Calculated properties

Task: estimate the r2SCAN meta-GGA result for MgScHfS₄ (#74).
Answer: absorption of a small sphere in water (400 to 700 nm) 1.5 μm²/μm³ and absorption of a small sphere in water (700 to 1350 nm) 16 μm²/μm³

Task: estimate the r2SCAN+rVV10 shifted to the HSE06 gap result for K3HoY2Se6 (C2/m).
Answer: refractive index at 589 nm (perpendicular to the ab plane) 2.29, refractive index at 589 nm (along a) 2.45 and refractive index at 589 nm (along b) 2.45